As2BaCu2 (I4/mmm, #139), Cu-site Ni (Ni(Cu)), 1 out of 10 by PBEsol => substitution energy -0.4 eV
ordered In0.5Ga0.5Se (R3m, #160), two-dimensional structure, layer number N = 1 by LDA (remark: doubtful: it includes the strain energy of another functional's geometry) => cleaving energy 0.2 J m⁻²
GaIn2 (010) (Fmmm, #69), thickness t = 7.2 Å by PW91 (remark: doubtful: it includes the strain energy of another functional's geometry) => surface energy γ 0.3 J m⁻²
MoSi6W2 (001) (Fmmm, #69), thickness t = 20.4 Å by MACE-MPA-0 (machine-learned potential) => surface energy γ 1.9 J m⁻²
F2Pb (001) (P41212, #92), thickness t = 10.0 Å by PBEsol => EA 2.4 eV
tetragonal HfO3Sr (100), thickness t = 5.7 Å by SevenNet-0 (machine-learned potential) => surface energy γ 1.0 J m⁻²
I3PbTl (110) (Cmcm, #63), thickness t = 17.5 Å by r²SCAN+rVV10 (remark: doubtful: it includes the strain energy of another functional's geometry) => surface energy γ 0.3 J m⁻²
Cd6S3Se2Te (Cm, #8), neutral Se vacancy (V(Se)) (site 1 of 2), 36-atom simulation cell, with respect to the elemental phases by r²SCAN+D3(BJ)-ATM (remark: doubtful: it includes the strain energy of another functional's geometry) => ΔEf 2.8 eV
Ba3Fe2O9Ti (P-3m1, #164), neutral Fe vacancy (V(Fe)) (site 3 of 3), 30 atoms per supercell by LAK => cell spin magnetic moment 8.06 μB, largest atomic spin magnetic moment 2.724 μB
ordered PdGe0.5Si0.5 (Pmn21, #31), Ge-site Sb (Sb(Ge)), -3% biaxial strain in the (010) plane (indexed on the ordered cell), 12.5% Sb doping by PBE => electronic density of states near the Fermi level (within about 0.4 eV) 0.276 states/eV per atom
B2 FeRh (110), thickness t = 12.6 Å by PBEsol => mean nearest-neighbour distance 2.537 Å, separation of the film's two opposite outermost atomic planes 10.58 Å, closest atom–atom distance 2.476 Å
MgZnSe2 (P3m1), (11-20) surface, 8.3 Å film by PBE => IP 6.0 eV
Bi2MnTe4 (R-3m, #166) by rSCAN => net magnetic moment μ 0.7 μB per atom
zinc-blende AlAs (110) (F-43m, #216), thickness t = 6.0 Å by PBEsol => IP 5.4 eV [experimental value: AlAs (F-43m): ionisation energy = 6 eV]
B1 InP, P-site O (O(P)), 1 out of 16 by PBEsol (remark: doubtful) => substitution energy -2.3 eV
SiGe5N8 (I-4) by PBEsol => static dielectric constant 12
ordered Hf0.5Ti0.5Si (010) (Pmc21, #26), thickness t = 10.2 Å by RPBE => electronic density of states near the Fermi level (within about 0.2 eV) 0.681 states/eV per atom
ClCs6IO2 (11-20) (P-6m2, #187), thickness t = 16.2 Å by rev-vdW-DF2 => EA 1.6 eV
Ge (R-3m, #166), neutral O at an interstitial site (O(i)), 32-atom supercell at +1.6% (111) epitaxial strain by HSE06 => computed ε(lowest unoccupied) − ε(highest occupied) 0.061 eV
BiInLiSb7Te14 (Pm, #6) by LDA => cell volume per atom 30 Å3/atom
MgCdS2 (P3m1), neutral S vacancy (next to 1 Cd and 3 Mg), 36-atom cell, from the pure elements by PET-OMAD-S (machine-learned potential) => ΔEf 3.5 eV
Hf2S5SeZr, two-dimensional structure by PBEsol => mean nearest-neighbour distance 2.547 Å, z_max − z_min of the atomic positions 3.067 Å, unit cell dimension a 6.280 Å, b-axis length 10.88 Å, mean separation ⟨d⟩ between hafnium and its 6 closest neighbors 2.554 Å, mean separation ⟨d⟩ between zirconium and its 6 closest neighbors 2.570 Å
MgO (R-3m, #166), neutral interstitial O (O(i)), 32-atom supercell at -2.4% (111) epitaxial strain by LAK => computed max. energy gap near EF 5.941 eV, computed ε(lowest unoccupied) − ε(highest occupied) 5.941 eV [experimental value: undoped MgO (Fm-3m): band gap = 7.6 eV]
W3Ge2Si4 (Fmm2) by PBEsol => electronic density of states near the Fermi level (within about 0.2 eV) 0.148 states/eV per atom
Al2NP (P3m1), Ge substituting for P, 1 in 9 by SCAN (remark: doubtful: the moment doesn't fit the electron count, so bands are partly filled on this k-mesh) => computed ε(lowest unoccupied) − ε(highest occupied) 0.000 eV
Y2CO (R-3m), (10-10) surface, 6.0 Å film by r2SCAN => surface energy γ 2.2 J m⁻²
S3SeSn4Te4, two-dimensional structure by PBE+D3(BJ) => electronic density of states near the Fermi level (within about 0.4 eV) 0.276 states/eV per atom, alloy formation energy referenced to the corresponding SnSeTe and SnSTe sheets 1.423 meV atom⁻¹
Pt2S7SeSn2 (Cm, #8), two-dimensional structure, layer number N = 1 by optB88-vdW (remark: doubtful) => EA 4.9 eV
In3Te4 (R-3m, #166) by PBE+D3(BJ) => electronic density of states near the Fermi level (within about 0.2 eV) 0.234 states/eV per atom
AlAsInSb (11-20) (P3m1, #156), thickness t = 15.3 Å by PBE => surface energy γ 0.4 J m⁻²
CHf2N3Zr2 (Cmmm, #65) by PET-OMAD-S (machine-learned potential) => K0 241 GPa
ordered W0.5Mo0.5Ni2 (100) (C2/m, #12), thickness t = 7.6 Å by PBEsol => mean nearest-neighbour distance 2.502 Å, separation of the film's two opposite outermost atomic planes 6.232 Å, closest atom–atom distance 2.493 Å